Calculated properties

[r2SCAN+rVV10] bare non-crystalline InGaZnO₄, Zn atom (bonded to 2 C, and to O and Zn of the surface) of intact adsorbed ZnEt2, adsorbed at an areal density of 0.86/nm² (remark: one small patch, and a learned potential made the glass; at best metastable, as a reacted form is lower): Zn-C bond length (min) = 1.95 Å, largest bonded Zn–C distance = 2.11 Å, bond length between adsorbate Zn and surface O = 2.08 Å, Zn–Zn bond length to the surface = 2.61 Å, vertical distance above the highest heavy atom of the adsorbate-free surface = 0.5 Å
[rev-vdW-DF2] the reaction Co(PF3)3* → Co(PF3)2* + PF3* on Co/Si-terminated CoSi(100) (remark: this method puts whole depositions too far uphill; a bond is so stretched that an adsorbate may be little more than its pieces): ΔE of reaction with adsorbates at infinite separation = -1.13 eV
[harmonic transition-state theory on RPBE//rev-vdW-DF2] CH₃CH₂C* → CH₃CHC* + H* on C49 TiSi₂(021) (Si-terminated, a < c < b setting): log10 k_fwd (s⁻¹) at 200 °C = 0.6, log10 k_fwd (s⁻¹) at 300 °C = 2.7, log10 k_fwd (s⁻¹) at 400 °C = 4.1, base-10 logarithm of the per-site reverse rate constant in s⁻¹ at 300 °C and unit coverages = 5.6
[HSE06 hybrid DFT] quartz (SiO₂) (space group P3₂21, trigonal), carbon–phosphorus complex (CSi–PSi), charge 0, spin 1/2, about C1 symmetry, nucleus: O with 1 C at 1.35 Å and 1 Si at 1.61 Å, 1.35 Å from the atom with the most spin (remark: this charge is never the stable one): oxygen-17 hyperfine interaction tensor eigenvalue closest to zero = -35.9 MHz, principal component of A(¹⁷O) with the second-largest magnitude = -36.9 MHz, largest-magnitude principal value of the ¹⁷O hyperfine tensor = -81.1 MHz, A_iso^core(¹⁷O) = 9.89 MHz
[rev-vdW-DF2] the reaction AlH(N(CH3)3)* → AlH* + N(CH3)3* on Ni(111) (remark: this method puts whole depositions too far uphill): ΔE of reaction with adsorbates at infinite separation = 0.18 eV
[r2SCAN meta-GGA] Nb at the coincidence interface of Mo(110) with TiN(001), substituting on the most compressed Mo site, one solute atom per 0.84 nm², matched at 12:10 surface cells, rotated by 26.2°, TiN strained by -1.9% and -4.1% (remark: not checked against measurements; an idealized interface, with no sites tried inside the TiN): E_seg vs. substitutional solute in bulk Mo (E_seg < 0: segregation favored) = 0.21 eV
[RPBE//rev-vdW-DF2] the reaction CH3C(C)CO* → CH3CC* + CO* on Ru(0001): activation energy from the adsorbed reactant = 0.79 eV
[PBE0-D3(BJ)/SMD//B3LYP-D4] attack of aqueous OH⁻ on SiGe beneath its native oxide (modeled by the Si(OSiH₃)₂(GeH₃)-GeH₃ cluster) with rupture of the Si–Ge bond, 3 added explicit waters, c(etchant) = 1 mol/L, along the associative path (remark: this method missed its lab check; the change with temperature is unreliable; ωB97M-V's barriers for Ge and SiGe are far above those from measured etch rates): log10(k_Eyring/s⁻¹) per bond at 80 °C with 1 mol/L etchant = 5.0
[ωB97M(2) with measured sublimation enthalpies] reaction MoCp(CO)2(NO)(g) + 2 HCHO(g) → Mo(s) + CO2(g) + 2 C2H2(g) + HCN(g) + 3 CO(g) + 2 H2(g) (remark: the same calculation in ωB97M-V missed its lab check): 298 K reaction enthalpy = 3.61 eV
[r2SCAN with HSE06 band edges] B-Ta2O5 (space group C2/c), Si on O's site, on the 4e site with 2 Ta neighbours at a mean 1.91 Å (remark: an unsure finite-size correction; such peaks were too low in GaN): PL peak position for radiative hole capture by the +4 charge state = 1.84 eV
[rev-vdW-DF2] Al(CH₂CHCH₂)(N(CH₃)₂)(ads) → Al(CH₂CHCH₂)(ads) + N(CH₃)₂(ads) on IrAl(110) (Al/Ir-terminated) (remark: this method puts whole depositions too far uphill): ΔE of reaction with adsorbates at infinite separation = 0.65 eV
[HSE06 hybrid DFT] monoclinic HfO₂, vacancy–hydrogen complex (V_{Hf}–Hᵢ), lowest-energy structure taken separately for each charge (remark: not checked against measurements): algebraically smallest eigenvalue of Pij, the elastic dipole tensor, in the -1 charge state with EF at the valence-band edge (positive if the crystal expands) = -5.0 eV, intermediate principal double-force moment of the defect (elastic dipole, positive = expansive), charge -1, Fermi level at the top of the valence band = 0.3 eV, maximum eigenvalue of the elastic dipole tensor Pij for q = -1 and EF = E_VBM (positive = expansive) = 8.1 eV
[harmonic transition-state theory on rev-vdW-DF2] O loss from MoO₂* to give MoO* and O* on the Si-terminated (112) facet of tetragonal-phase MoSi₂ already covered by 12.1 O adatoms per nm², in-plane cell area 1.24 nm² (remark: this method missed its lab check on clean surfaces' barriers; the surface itself rearranges; the layer rearranges into a higher form than its reference, and a lower one may exist; an adsorbed atom has sunk below the surface; the layer has a lower arrangement that the search missed; may include a further rebuilding of the surface; the products may have a lower form, or attract): base-10 logarithm of the per-site reverse rate constant in s⁻¹ at 300 °C and unit coverages = 6.0
[ωB97M(2)//PBE0-D3(BJ)] the gas-phase reaction CrBr4 → CrBr3 + Br: bond dissociation enthalpy, ΔH_298 = 233.2 kJ mol⁻¹
[LAK] D1a WNi₄, r2SCAN-relaxed structure: ballistic conductance per unit area across the (001) plane = 0.756 ×10¹⁵ S/m², ballistic conductance per unit area across the (100) plane = 0.524 ×10¹⁵ S/m², ballistic conductance per unit area across the (110) plane = 0.524 ×10¹⁵ S/m², ballistic conductance per unit area across the (101) plane = 0.697 ×10¹⁵ S/m², ballistic conductance per unit area across the (111) plane = 0.670 ×10¹⁵ S/m²
[HSE06 ΔSCF] nitrided GeO₂/Ge(001), Ge atom (bonded to 1 H at 1.52 Å and 3 Ge at 2.41 to 2.44 Å; 0.9 Å into the Ge from the interface) in a stack (remark: atoms' shifts narrowly missed their lab check; one small model of the interface): Ge 2p binding energy shift relative to the average inside the Ge layer = -0.05 eV
[DD-RSH-CAM] 3C-SiC (space group F-43m), Cu on Si's site (remark: this method missed its lab check on levels): PL FWHM (300 K, hole capture, initial charge -1) = 0.38 eV
[rev-vdW-DF2] Zn(C₂H₅)₂ adsorbed on the Ir(111) surface precovered with 15.5 × 10^14 Zn atoms/cm², in-plane cell area 1.03 nm² (remark: this method missed its lab check on clean surfaces): chemisorption or physisorption energy (negative if bound) = -0.46 eV
[harmonic transition-state theory on rev-vdW-DF2] reaction Ru(tmm)(CO)3* → Ru(CO)3* + tmm* on Al-terminated RuAl(100), tmm: trimethylenemethane (remark: this method missed its lab check on barriers; DFT didn't follow the whole path): log10 k_fwd (s⁻¹) at 200 °C = 10.2, log10 k_fwd (s⁻¹) at 300 °C = 10.7, log10 k_fwd (s⁻¹) at 400 °C = 11.0, base-10 logarithm of the per-site reverse rate constant in s⁻¹ at 300 °C and unit coverages = -14.2, log10 of the reaction probability per incident gas molecule at 300 °C = 0.0
[DFT (PBEsol)] 180° (010) wall between ferroelectric domains of Pca21 orthorhombic ZrO₂, with the tetragonal pattern reversed and the polar layers in register, which is locally Pbca, strained across the polar axis by 0% along a and -3% along b (remark: not checked against measurements): domain wall formation energy per unit area = -54.1 mJ/m², domain-wall migration barrier for a one-step move of the whole wall, oxygen crossing the cation plane = 135.8 mJ/m², change in polarization across the wall, with oxygen crossing the cation plane = 127.3 μC/cm2
[r2SCAN meta-GGA] amorphous In-Ga oxide (In:Ga = 1:5), O atom (bonded to 3 Ga at 1.86 to 2.10 Å), defect-free, quenched sample 1 (remark: such values missed their lab check; a learned potential made the glass; the sign means little, as η is near 1): ¹⁷O quadrupole coupling constant (C_Q) = 3.95 MHz, quadrupolar asymmetry = 0.90
[r2SCAN+rVV10] cerium-doped HfO₂ in the polar Pca2_1 phase, Ce on 6.25% of cation sites, zero external stress, single Hf₃₀Ce₂O₆₄ SQS cell, concerted ferroelectric switching by O migration across the cation layers via Pbcm (remark: this method missed its lab check; real films switch at far lower fields): intrinsic coercive field from max. dE/dP along the path, forward switching = 17.2 MV/cm, intrinsic Ec from the steepest slope of the path (backward) = 17.2 MV/cm
[RPBE on rescaled r2SCAN geometries] W (space group Im3̄m, cubic), self-supporting film (orientation (100), thickness 1.11 nm), 7-layer slab (remark: not checked against measurements; the relaxation wasn't fully converged): formation energy per atom relative to the parent bulk crystal at 0 K = 0.698 eV per atom, surface excess energy based on nominal area at 0 K = 3.83 J m⁻²
[CCSD(T)//PBE0-D3(BJ)] gas-phase reaction WHCl5 → WCl5 + H (remark: not checked against measurements; spin-orbit coupling is treated only roughly): bond dissociation enthalpy, ΔH_298 = 140.2 kJ mol⁻¹
[ωB97M-V//ωB97X-D3(BJ)] the gas-phase silylation Ru(MeCp)2 + SiH4 → Ru(MeCp)(SiH3) + MeCpH, MeCpH: 1-methylcyclopentadiene (remark: not checked against measurements): ΔrH(298 K) = 298.0 kJ mol⁻¹, ΔrG(100 °C, 1 bar) = 271.5 kJ mol⁻¹, ΔrG(200 °C, 1 bar) = 264.3 kJ mol⁻¹, ΔrG(300 °C, 1 bar) = 257.0 kJ mol⁻¹, ΔrG(400 °C, 1 bar) = 249.7 kJ mol⁻¹
[HSE06 on r2SCAN+rVV10 geometries] SnS-structured monolayer GeS, relaxed from an initially polar configuration at a biaxial strain of -4% (remark: not checked against measurements): computed E_gap = 1.92 eV
[r2SCAN meta-GGA] HfZrO₄ (space group Pc, monoclinic), carbon–hydrogen complex (C_{O}–Hᵢ), polar orthorhombic phase, Hf and Zr in alternate (001) planes, charge +1, at a 3-fold site of O, C1 symmetry, atom: the defect's H, with 1 C and 1 Hf as neighbours (remark: the structure may be metastable in r2SCAN): largest principal self-force constant with all other atoms frozen = 32.2 eV/Å², middle eigenvalue of the on-site force-constant matrix with all other atoms held fixed = 5.27 eV/Å², on-site force constant along the softest direction (all other atoms fixed) = 2.54 eV/Å², harmonic zero-point energy difference (H minus D) = 88 meV
[r2SCAN+rVV10] isolated copper adatom on the (0001) surface of titanium subjected to 3% tensile biaxial strain (remark: this method missed its lab check on metal adatoms): atomic adsorption energy with respect to the isolated atom (negative means binding) = -3.588 eV
[r2SCAN meta-GGA] amorphous In2O3, O atom (bonded to 4 In; 3.29 Å from the defect) at an O vacancy holding one H (charge +1; as H on metal; the missing O was bonded to 4 In; nearest metals In at 1.8 Å, In at 2.6 Å, In at 2.6 Å, In at 3.6 Å and In at 3.6 Å) (remark: not checked against measurements; a learned potential made the glass; includes a lasting rearrangement of the glass; without the cell's charged background, about 0.2 eV higher per unit of positive charge; with the core hole its sign may differ): initial-state O 1s core-level binding energy shift relative to the O average in the defect-free film = -0.11 eV, O 1s binding energy shift in the initial-state approximation, relative to the same atom without the defect = -0.33 eV
[r2SCAN+rVV10] fluorine-passivated Si(100)-2×1 surface with one fluorine atom on each dimer atom, etch step (*Si)2CF2 + HF(g) → (*Si)CHF2 + *SiF (HF breaking the C-Si back bond; once the site has reacted with 1 F2; C in place of the reacting Si atom), simulation cell of 1.18 nm²: ZPE correction to the activation energy from the adsorbed state = -0.11 eV, ΔE_ZPE of the transition state vs. separated reactants = -0.05 eV, ZPE correction to E_ads (before reaction) = 0.06 eV, zero-point vibrational energy (ZPVE) contribution to the reaction energy from isolated reactants to product = 0.15 eV
[harmonic transition-state theory on rev-vdW-DF2] reaction Cu(CH3N(CH3)CH2C(CH3)O)(dmap)* → Cu(dmap)* + CH3N(CH3)CH2C(CH3)O* on Cu(111), dmap: 1-dimethylamino-2-propoxide (remark: this method missed its lab check on barriers; no saddle was found on the path): log10 k_fwd (s⁻¹) at 200 °C = 11.6, log10 k_fwd (s⁻¹) at 300 °C = 11.9, log10 k_fwd (s⁻¹) at 400 °C = 12.1, base-10 logarithm of the per-site reverse rate constant in s⁻¹ at 300 °C and unit coverages = 13.1
[scalar-relativistic r2SCAN] isolated neutral Ti–Xe atom pair, lowest state found, V(r)/(Z_1Z_2e²/4πε_0r) (remark: not checked against measurements): Coulomb screening function at an internuclear distance of 0.6 Å = 0.0381, Coulomb screening function at an internuclear distance of 0.7 Å = 0.0264, Coulomb screening function at an internuclear distance of 0.8 Å = 0.0192, Coulomb screening function at an internuclear distance of 0.9 Å = 0.0145